DFT results

Within ωB97M-V//ωB97X-D3(BJ), the gas-phase dissociative electron attachment e⁻ + P(OH)2 → P(OH) + OH⁻ (remark: not checked against measurements) is found to have a thermochemical threshold Eth(0 K) of 2.43 eV.
The recoil ejection of Cu from the surface of H-modified Cu(111) (13.7 H nm⁻² added to the bare surface) (kick along the outward normal to the Cu atom, which has 9 Cu-Cu and 3 Cu-H bonds to the surface and lies 0.79 Å below the highest atom, 0.66 nm² cell at 0 K, one trajectory after a recoil of 5.653 eV) was studied in r²SCAN molecular dynamics, where its force pulling the Cu atom back toward the surface at 130.55 fs equals 0.61 eV/Å and its force pulling the Cu atom back toward the surface at 174.55 fs equals 0.27 eV/Å.
Within r²SCAN-D4//PBE0-D3(BJ), the gas-phase reaction BH3(PH3) → BH3 + PH3 (remark: this method missed its lab check) is found to have a BDE at 298 K of 116.3 kJ mol⁻¹.
Within transition-state theory on rev-vdW-DF2//r²SCAN+rVV10, the reaction AlMe3 → AlMe2* + Me* (AlMe3 = trimethylaluminium) at a full inhibitor layer of bis(dimethylamino)dimethylsilane (bound by SiMe2(NMe2)2 → SiC6H17N2* + ½ H2; 1.9 per nm²), less one molecule per cell, on clean (0001) surface of ruthenium (1.57 nm² supercell, gas pressure 10 Pa) (remark: not checked against measurements; an unconfirmed saddle; the product can fall back, so it assumes a further step that takes 1 s; with estimated vibrations) is found to have a log10 of the net rate per site in s⁻¹ at 150 °C, ignoring competing reactions of 4.4, a log10 of the net rate per site in s⁻¹ at 250 °C, ignoring competing reactions of 4.0 and a log10 of the net rate per site in s⁻¹ at 350 °C, ignoring competing reactions of 2.8.
the isolated neutral Sr–Rh diatomic system (CM-frame energies, classical scattering off the repulsive wall of the lowest electronic state found) was studied in scalar-relativistic ωB97M-V (remark: not checked against measurements), where its cross section for momentum transfer at an energy of 100 eV equals 4.54 Å², its cross section for momentum transfer at an energy of 300 eV equals 3.01 Å², its cross section for momentum transfer at an energy of 1000 eV equals 1.72 Å² and its cross section for momentum transfer at an energy of 3000 eV equals 0.900 Å².
r-TiO2 (rutile phase) ((111) film strained to 50% of the lattice mismatch with MoO2, space group C2/c, ideal rutile axes with a ≤ b) was studied in PBEsol on r²SCAN+rVV10 geometries (remark: this method missed its lab check), where its high-frequency dielectric constant along a equals 6.87, its ε∞ (E ∥ b) equals 6.87 and its high-frequency dielectric constant along c equals 8.55.
trisilicon tetranitride (P6_3/m) (β-Si3N4-type phase, compressive loading in the [0001] direction, remaining stresses relaxed to zero) was studied in PBEsol (remark: past the first instability in r2SCAN), where its compressive load per unit instantaneous area at 12% axial shortening equals 80.5 GPa, its compressive load per unit instantaneous area at 14% axial shortening equals 99.5 GPa, its compressive load per unit instantaneous area at 16% axial shortening equals 121.0 GPa, its compressive load per unit instantaneous area at 18% axial shortening equals 144.9 GPa, its compressive load per unit instantaneous area at 20% axial shortening equals 172.7 GPa and its compressive load per unit instantaneous area at 22% axial shortening equals 198.5 GPa.
gaseous GaH2(NMe2) (name: (dimethylamido)dihydridogallium) was studied in ωB97X-D3(BJ), where its r(Ga-H) (center to ligand) equals 1.560 Å, its r(Ga-N) equals 1.816 Å, its angle between two Ga–H bonds equals 127 deg and its H–Ga–N valence angle equals 117 deg.
Co diffusion in bulk bcc Nb was studied in RPBE (remark: the same calculation in r2SCAN missed its lab check), where its migration barrier of the Co interstitial or interstitialcy equals 0.05 eV.
near-interfacial oxygen vacancy in the Al2O3/Si(001) system (d = 6.7 Å into a-Al2O3 from interface #1, Si(001) (upper face)/Al2O3, site CN = 3 (to Al)) was studied in HSE06 (remark: one site in one model; this method missed its lab check), where its Fermi contact coupling of 27Al at the atom carrying the most spin, charge state +1 equals 475.2 MHz.
Within HSE06 on r²SCAN geometries, an O atom (bonded to 3 In and 1 Ga; 2.80 Å from the defect) at an O vacancy holding two H (charge 0; as two H on metals; the missing O was bonded to 1 In, 1 Ga and 2 Zn; nearest metals Ga at 1.8 Å, Zn at 2.0 Å, In at 2.2 Å, Zn at 2.3 Å and In at 3.6 Å) in a-InGaZnO4 model prepared by cooling at 270 K/ps (remark: such values missed their lab check; a learned potential made the glass) is found to have a ¹⁷O quadrupolar coupling constant C_Q of 2.50 MHz.
Within ωB97M-V without VV10//ωB97X-D3(BJ), gaseous IrCp(CO)(py) (name: carbonyl(cyclopentadienyl)(pyridine)iridium) is found to have a dipole moment μ of 5.53 D.